compound, symmetry, system, theory, remark, result
La2Cu3Si, Pmm2, -, PBEsol, -, density of states N(E) averaged over approximately E_F ± 0.2 eV 0.620 states/eV per atom; Voigt–Reuss–Hill shear modulus 22.57 GPa; Young's modulus (Voigt–Reuss–Hill average) 61.91 GPa; polarization-averaged intraband plasma energy 3.119 eV; direction-averaged ρλ 19.04 10⁻¹⁶ Ω m²; polycrystalline Poisson's ratio ν (Hill average) 0.371
Ta₂NbC₂, R3̄m, -, SG4, -, density of states N(E) averaged over approximately E_F ± 0.2 eV 0.316 states/eV per atom
NaSe₂F₂, C2/m, -, HSE06, -, density of states N(E) averaged over approximately E_F ± 0.2 eV 0.061 states/eV per atom; Voigt–Reuss–Hill shear modulus 12.31 GPa; Young's modulus (Voigt–Reuss–Hill average) 29.81 GPa; polycrystalline Poisson's ratio ν (Hill average) 0.210; polycrystalline longitudinal sound velocity 2.995 km s⁻¹; polycrystalline shear wave velocity 1.814 km s⁻¹
LaPd2Ga, R-3m, on the lattice of LaNi2Ga, PBEsol, -, density of states N(E) averaged over approximately E_F ± 0.2 eV 0.559 states/eV per atom; mean magnitude of the group velocity on the Fermi surface 5.049 10⁵ m/s
Pt6AuAs, Fm-3m, -, LDA, -, density of states N(E) averaged over approximately E_F ± 0.2 eV 0.968 states/eV per atom
MnPd2PtO6, Cmmm, +0.75% biaxial strain in the (001) plane, r²SCAN, -, "density of states N(E) averaged over approximately E_F ± 0.2 eV 0.368 states/eV per atom; spin polarization P close to the Fermi level -18.73 %; maximum site-projected spin moment 4.095 μ_B; strain-induced change in total energy 0.735 meV/atom; average in-plane normal stress (+ tensile, − compressive) 1.597 GPa"
Al₃Ir₂Y, P6/mmm, -, vdW-DF3-opt1, -, density of states N(E) averaged over approximately E_F ± 0.2 eV 0.549 states/eV per atom
BiIn₂Se, R3̄m, -, WC, -, density of states N(E) averaged over approximately E_F ± 0.2 eV 0.420 states/eV per atom; mean magnitude of the group velocity on the Fermi surface 8.690 10⁵ m/s
molybdenum monophosphide, P6₃/mmc, -, PBEsol, -, density of states N(E) averaged over approximately E_F ± 0.2 eV 0.428 states/eV per atom; mean magnitude of the group velocity on the Fermi surface 5.944 10⁵ m/s; Voigt–Reuss–Hill shear modulus 155.8 GPa; Young's modulus (Voigt–Reuss–Hill average) 383.2 GPa; ΔE relative to the WC-type structure 57.25 meV/atom; polycrystalline Poisson's ratio ν (Hill average) 0.230
PdAu₅, P4/mmm, -, PBEsol, -, density of states N(E) averaged over approximately E_F ± 0.2 eV 0.338 states/eV per atom
Pt₂Ta, Immm, -, rev-vdW-DF2, -, density of states N(E) averaged over approximately E_F ± 0.2 eV 0.521 states/eV per atom; mean magnitude of the group velocity on the Fermi surface 6.088 10⁵ m/s
Cu₂PtCa, R3m, -, r²SCAN+rVV10, -, density of states N(E) averaged over approximately E_F ± 0.2 eV 0.351 states/eV per atom; mean magnitude of the group velocity on the Fermi surface 6.767 10⁵ m/s
V₃Zr₃SiAs₂, P6̄2m, at the lattice parameters of Zr₃Ti₃SiAs₂, r²SCAN, -, density of states N(E) averaged over approximately E_F ± 0.2 eV 0.525 states/eV per atom; spin polarization P close to the Fermi level 8.14 %; maximum site-projected spin moment 1.560 μ_B
Co₂WTa₃, Fmm2, (001) plane strained biaxially by +1.5%, r²SCAN, -, "density of states N(E) averaged over approximately E_F ± 0.2 eV 0.785 states/eV per atom; strain-induced change in total energy 6.837 meV/atom; average in-plane normal stress (+ tensile, − compressive) 5.001 GPa"
La2Ge2Se, R-3m, at 8 GPa, HSE06, -, density of states N(E) averaged over approximately E_F ± 0.2 eV 0.234 states/eV per atom
GaAgZn₂Sr, I4mm, at the lattice parameters of SrZn₂InGa, r²SCAN, -, density of states N(E) averaged over approximately E_F ± 0.2 eV 0.482 states/eV per atom; polarization-averaged intraband plasma energy 5.500 eV; unscreened plasma energy in the basal plane 5.543 eV; Drude plasma frequency for light polarized along c 5.412 eV; direction-averaged ρλ 12.60 10⁻¹⁶ Ω m²; ab-plane ρ × λ 11.49 10⁻¹⁶ Ω m²
CuHfGe, P6₃/mmc, -, LDA, -, density of states N(E) averaged over approximately E_F ± 0.2 eV 0.358 states/eV per atom
ZnCa₄, I4/m, -, LDA, -, density of states N(E) averaged over approximately E_F ± 0.2 eV 1.025 states/eV per atom
Cr₃N, P6₃22, (0001) plane strained biaxially by -3%, r²SCAN, -, "density of states N(E) averaged over approximately E_F ± 0.2 eV 0.850 states/eV per atom; strain-induced change in total energy 29.30 meV/atom; average in-plane normal stress (+ tensile, − compressive) -16.38 GPa"
AuZnV₆, Pm3̄, -, r²SCAN+rVV10, -, density of states N(E) averaged over approximately E_F ± 0.2 eV 1.118 states/eV per atom; spin polarization P close to the Fermi level 28.89 %; maximum site-projected spin moment 0.424 μ_B
Sn2Si3C4Ge, P3m1, +0.5% uniaxial strain along [11-20], r²SCAN, -, density of states N(E) averaged over approximately E_F ± 0.2 eV 0.089 states/eV per atom; strain-induced change in total energy 0.279 meV/atom; longitudinal stress in uniaxial tension (+) or compression (−) 1.201 GPa
Zr2RuIn, P4/mmm, at 16 GPa, WC, -, density of states N(E) averaged over approximately E_F ± 0.2 eV 0.766 states/eV per atom; mean magnitude of the group velocity on the Fermi surface 2.782 10⁵ m/s
MgNiZn, Imma, on the lattice of MgIrZn, optB86b-vdW, -, density of states N(E) averaged over approximately E_F ± 0.2 eV 0.451 states/eV per atom
Cu₂AgPt, I4/mmm, -, LDA, -, density of states N(E) averaged over approximately E_F ± 0.2 eV 0.276 states/eV per atom; mean magnitude of the group velocity on the Fermi surface 8.716 10⁵ m/s
NiCu2Sn2, P-6m2, -, SOGGA, -, density of states N(E) averaged over approximately E_F ± 0.2 eV 0.245 states/eV per atom
CGe, Pmm2, -, r²SCAN+SOC, doubtful, density of states N(E) averaged over approximately E_F ± 0.2 eV 0.072 states/eV per atom
Al₅CuMoNb, Pmm2, -, HSE06, -, density of states N(E) averaged over approximately E_F ± 0.2 eV 0.245 states/eV per atom
In₄MgAgLa, P4/mmm, -, r²SCAN+rVV10, -, density of states N(E) averaged over approximately E_F ± 0.2 eV 0.412 states/eV per atom
Zr₃Te, Pm3̄m, at the lattice parameters of Ti₃Te, PBEsol, -, density of states N(E) averaged over approximately E_F ± 0.2 eV 1.002 states/eV per atom; polarization-averaged intraband plasma energy 6.341 eV; direction-averaged ρλ 6.624 10⁻¹⁶ Ω m²
Ru₂Ni₂SrBaGe₄, C222, -, HSE06, -, density of states N(E) averaged over approximately E_F ± 0.2 eV 0.234 states/eV per atom
RhKF₆, R3̄, pressure: 10 GPa, r²SCAN, -, density of states N(E) averaged over approximately E_F ± 0.2 eV 0.462 states/eV per atom; spin polarization P close to the Fermi level -100 %; maximum site-projected spin moment 1.077 μ_B
Ga₂AgAu₂La, P3̄m1, -, r²SCAN, -, density of states N(E) averaged over approximately E_F ± 0.2 eV 0.478 states/eV per atom; polarization-averaged intraband plasma energy 5.098 eV; unscreened plasma energy in the basal plane 5.942 eV; Drude plasma frequency for light polarized along c 2.714 eV; direction-averaged ρλ 13.18 10⁻¹⁶ Ω m²; ab-plane ρ × λ 10.04 10⁻¹⁶ Ω m²